compound, symmetry, theory, permittivity at 633 nm (ε1), permittivity at 633 nm (ε2)
ScIrPtZn, #47, DFT (r2SCAN), -1.2, 27
La3SbN, #194, r²SCAN+rVV10, 0.98, 6.8
ErCoGa5, #123, DFT (r2SCAN), 7.9, 23
SrMg9Cu3, #12, DFT (r2SCAN), -19, 14
Pr2CBr, P63/mmc, DFT (r2SCAN), 7.9, 5.0
Pd2PtCu2Au2, #12, DFT (r2SCAN), -11, 18
Ba2PdPt2, #71, DFT (r2SCAN), 4.4, 11
Rh2HfSi, #63, DFT (r2SCAN), 6.8, 22
Sc6P2N, #14, DFT (r2SCAN), 1.2, 10
Sr2CaGa2, #166, DFT (r2SCAN), -2.0, 14
Zr6O, #163, DFT (r2SCAN), 1.1, 28
La2Ru2Si, C2/c, DFT (r2SCAN), 6.1, 25